HfO2 (monoclinic, (001) orientation) on SiO2 (amorphous), Si atom (bonded to 4 O at 1.58 to 1.73 Å; 2.6 Å from the defect's centre; 0.7 Å into the amorphous SiO2 from the interface) at an O vacancy (charge +2; 1.9 Å into the amorphous SiO2 from the interface) in a stack
functional: PBEsol ΔSCF on HSE06 geometries
remark: atoms' shifts narrowly missed their lab check; one small model of the interface; includes a wider rearrangement of the stack; the frozen core made Si's shifts 12% too large in test molecules
final-state (screening) part of the Si 2p shift (relative to the mean line inside the amorphous SiO2 without the defect): -0.50 eV